DFT results

[scalar-relativistic Hartree-Fock] pair of neutral C and Ta atoms in vacuum, lowest-energy state found, classical scattering from the repulsive branch, as a function of c.m. collision energy (remark: not checked against measurements): σm at 100 eV = 2.60 Å², σm at 300 eV = 1.57 Å², σm at 1000 eV = 0.782 Å², σm at 3000 eV = 0.366 Å²
[r²SCAN] amorphous oxide with a metal composition of In:Ga:Zn = 1:1:4, O atom (bonded to 2 In and 2 Zn at 2.01 to 2.17 Å), melt-quench model no. 3, without defects (remark: such values missed their lab check; a learned potential made the glass): ¹⁷O quadrupolar coupling constant C_Q = -3.50 MHz, electric-field-gradient (EFG) asymmetry η = 0.38
[PBEsol] single layer of NbOI2-type NbOCl2, at +2% strain along the metal-oxygen chain axis with the other axis held, in a form with the cell's two metals shifted opposite ways, on the polar form's lattice (remark: not checked against measurements): total energy minus that of the polar form = 17.22 meV per 8-atom cell
[r2SCAN+rVV10] SiH2Cl2 on the Ge(100)-(2×1):Cl surface, one Cl on every dimer atom, adsorbed as the whole molecule, 0.78 per square nanometre: shortest nonbonded distance from Si of the adsorbed species to Cl of the substrate surface = 3.54 Å, largest change in d(Si–H) from the free to the adsorbed molecule = -0.003 Å, largest change in d(Si–Cl) from the free to the adsorbed molecule = 0.003 Å
[PBEsol ΔSCF on r2SCAN+rVV10 geometries] bare (0001) surface of α-Al2O3, surface Al atom (bonded to 3 O, and to C of the adsorbate; 0.6 Å above the adsorbate-free surface's top heavy atom; one of 2 alike) beside reacted AlEt3 (split into C2H5Al (on O) and 2 × C2H5 (on Al)), coverage 0.73 × 10¹⁴ cm⁻² (remark: its lab check passed, but had no case like this; its calibration, in a metal, may not carry over; other products may be lower): Al 2p3/2 binding energy (referenced to the vacuum level of the adsorbate-free surface, calibrated to one measured line) = 77.40 eV
[B3LYP-D4/C-PCM] aqueous Si(OH)3-CH2OH, before any attack on the bond shown by the dash: r(Si–C_leaving) = 1.866 Å
[r2SCAN+rVV10] isolated P adatom on graphene (remark: functionals disagree on its spin): shortest distance to an C atom at the most stable adsorption site = 3.52 Å, adatom height at the lowest-energy site, relative to the outermost atom of the clean surface = 3.41 Å, Bader charge at the most stable site = 0.01 e, absolute value of the Hirshfeld-projected spin moment on the adatom, most stable site = 2.89 Bohr magnetons
[r2SCAN+rVV10] o-HfO2 (Pca2₁, polar), (011) film, biaxial strain ε = +2%, uniform switching, spacer layer becoming polar and polar layer becoming spacer: anion switching displacement relative to the cations (mean) = 0.533 Å, path-averaged effective charge of an anion = -1.91 e
[HSE06 on r2SCAN geometries] a-InGaZnO4 model prepared by cooling at 270 K/ps, Zn atom (bonded to 3 O; to 4 O without the defect; 1.67 Å from the defect) at an O vacancy (charge 0; the missing O was bonded to 1 Ga and 2 Zn; nearest metals Ga at 1.5 Å, Zn at 1.7 Å, Zn at 1.9 Å, Ga at 2.7 Å and Ga at 2.7 Å) (remark: such values missed their lab check; a learned potential made the glass; includes a lasting rearrangement of the glass): C_Q(⁶⁷Zn) = 14.5 MHz
[HSE06] V_O defect in the interface region of Al2O3 on Al0.25Ga0.75N(0001), a-Al2O3/Al0.25Ga0.75N(0001) Ga-face, interface 1, 3.0 Å into the a-Al2O3, site bonded to 4 Al (remark: one site in one model): total spin magnetisation in charge state 0 = 0.00 Bohr magnetons, d_min(Al–Al) across the vacancy, q = 0 = 2.56 Å
[r²SCAN] amorphous In-Ga-Zn oxide (In:Ga:Zn = 1:3:6), O atom (bonded to 1 Ga and 2 Zn; to 1 Ga and 3 Zn without the defect; 2.97 Å from the defect) at interstitial H (charge +1; as a hydroxyl; nearest metals Zn at 2.5 Å, Zn at 2.7 Å, In at 2.7 Å, Zn at 2.7 Å and Ga at 2.8 Å) (remark: not checked against measurements; a learned potential made the glass; includes a lasting rearrangement of the glass; without the cell's charged background, about 0.2 eV higher per unit of positive charge; with the core hole its sign may differ): initial-state oxygen 1s core-electron binding energy minus its mean value in the film without defects = -0.41 eV, O 1s binding energy shift without final-state effects, relative to the same atom in the absence of the defect = -0.12 eV
[rev-vdW-DF2//r2SCAN+rVV10] clean Ge(001)-(2×1), reaction PH3(g) → PH2* + H* (dissociative adsorption; PH2 goes to the Ge atom and H to the P atom) at the two atoms of one dimer (bare Ge and bare P), lateral cell area of 2.56 nm² (remark: r2SCAN+rVV10 missed its lab check on barriers): ETS − E(separated reactants) = 0.06 eV, Ea,rev = 1.16 eV
[HSE06-D3(BJ)//r2SCAN+rVV10] OH-terminated amorphous SiO2 (4.1 OH nm⁻²), reaction O-H* + Hf(NEtMe)4 → O-Hf(NEtMe)3* + HNEtMe (Hf(NEtMe)4 = tetrakis(ethylmethylamido)hafnium) at a full inhibitor layer of acetic acid (bound by AcOH + OH* → C2H3O2* + H2O; 3.4 per nm²), slab cell with a surface area of 1.45 nm² (remark: not checked against measurements; from a constrained structure, not a true saddle; one patch of a glass that a learned potential made; the slab has a lower form): energy of the transition state with respect to the separated reactants = -0.29 eV, activation barrier from the adsorbed state = 0.68 eV
[ωB97M-V//ωB97X-D3(BJ)] vapor-phase ligand metathesis of MoI4 with SiH2Cl2 giving MoClI3 and SiH2ClI (remark: not checked against measurements): ΔH_rxn at 298 K = 22.3 kJ/mol, Gibbs free energy of reaction at 100 °C and 1 bar = 13.2 kJ/mol, Gibbs free energy of reaction at 200 °C and 1 bar = 10.5 kJ/mol, Gibbs free energy of reaction at 300 °C and 1 bar = 7.8 kJ/mol, Gibbs free energy of reaction at 400 °C and 1 bar = 5.1 kJ/mol
[scalar-relativistic Hartree-Fock] pair of neutral Cr and In atoms in vacuum, lowest electronic state found, relative to the separated-atom limit (remark: not checked against measurements): pair potential V(r) at r = 1.2 Å = 71.90 eV, pair potential V(r) at r = 1.3 Å = 48.85 eV, pair potential V(r) at r = 1.4 Å = 33.25 eV, pair potential V(r) at r = 1.5 Å = 22.82 eV, pair potential V(r) at r = 1.6 Å = 15.80 eV, pair potential V(r) at r = 1.8 Å = 7.591 eV
[HSE06+D3(BJ)//r2SCAN+rVV10] single Ta adatom on H-terminated Si(111) (one H per surface Si atom), with any surface reaction taken into account (remark: the same calculation in r2SCAN+rVV10 missed its lab check; it reacts with the surface, and a lower structure may well be missing): energy required to remove the adatom from the surface to vacuum as a free atom = 4.65 eV
[B2GP-PLYP-D3(BJ)//ωB97X-D3(BJ)] gas-phase dissociative ionization e⁻ + ScCl3(NCMe) → ScCl2(NCMe) + Cl⁺ + 2 e⁻, NCMe: acetonitrile (remark: not checked against measurements): thermodynamic threshold energy at 0 K = 18.00 eV
[PBEsol] hydroxylated wurtzite ZnO(10-10) surface with 3.0 terminal OH, 3.0 bridging OH and 3.0 adsorbed H2O per nm², band of the O-H stretch of OH bonded to Zn (4 modes per cell), A_cell = 1.3 nm² (remark: not checked against measurements; rough, from few k-points): IR band intensity per simulation cell (sum over both field directions parallel to the surface) = 23 km/mol
[LDA] tetragonal (P42/nmc) Hf0.5Zr0.5O2 with Mg on 3.12% of the cation sites and compensating vacancies on 1.56% of the O sites, clamped to the polar phase's (111) plane at +2% biaxial strain, in its own lowest orientation, one quasi-random Zr16Hf15MgO63 cell (remark: the same calculation in r2SCAN+rVV10 missed its lab check; the tetragonal cell is distorted, and is tetragonal only on average): energy relative to the polar o-phase (Pca2_1) film = 5.8 meV per formula unit
[transition-state theory on rev-vdW-DF2//r2SCAN+rVV10] amorphous Si3N4 surface with 4.3 NH2 nm⁻² and 4.3 NH nm⁻², butanethiol adsorbed, 10 Pa gas pressure, 1.16 nm² cell (remark: not checked against measurements; one patch of a glass that a learned potential made; the slab has a lower form): log10 of the equilibrium fractional coverage of the molecular (non-dissociated) precursor state at 250 °C, ignoring its reactions = -7.1
[HSE06 (partly with r2SCAN force constants) + T-matrix and Boltzmann transport] zincblende GaP in F-43m, Sb_Ga, q = +2, n_def = 1 × 10²⁰ cm⁻³, no scattering by free carriers (remark: the same calculation in r2SCAN missed its lab check on dopants that give free carriers): ⟨τph-def⁻¹⟩ at 0.5 THz (mass difference only) = 0.0051 ns⁻¹, ⟨τph-def⁻¹⟩ at 1 THz (mass difference only) = 0.10 ns⁻¹, ⟨τph-def⁻¹⟩ at 1.5 THz (mass difference only) = 0.79 ns⁻¹, ⟨τph-def⁻¹⟩ at 2 THz (mass difference only) = 5.8 ns⁻¹, ⟨τph-def⁻¹⟩ at 3 THz (mass difference only) = 35 ns⁻¹
[transition-state theory on r2SCAN+rVV10] Na monomer on Co(0001) (remark: this method missed its lab check on barriers; the prefactor is assumed, and may be tenfold off; only a scale, as the barrier is under 3 kT): hopping rate per path in the easiest direction at 25 °C = 4.7e+12 s⁻¹, hopping rate per path in the easiest direction at 100 °C = 6.3e+12 s⁻¹, hopping rate per path in the easiest direction at 250 °C = 9.3e+12 s⁻¹, hopping rate per path in the easiest direction at 400 °C = 1.2e+13 s⁻¹
[r2SCAN+rVV10] MgO(100), starting from the clean surface, with 5.7 O per nm² each exchanged for 2 F, reaction O(surface) + F2(g) → 2 F(surface) + 1/2 O2(g), A = 1.41 nm² per surface cell (remark: not checked against measurements; a rebuilt layer, which a real surface needn't reach): mean energy of reaction for building up this coverage from zero = -5.54 eV
[LAK on r2SCAN geometries] F-doped ZnO (P63mc, 6.25% of O sites substituted, 2.6×10²¹ cm⁻³), periodically repeated neutral dopants, lattice constants fixed at the undoped r2SCAN values, no SOC (remark: the same calculation in HSE06 missed its lab check): EF relative to the VB edge = 2.979 eV, absorption-edge blueshift = 1.743 eV, electron optical mass = 0.589 m0, unscreened free-carrier plasma energy = 2.49 eV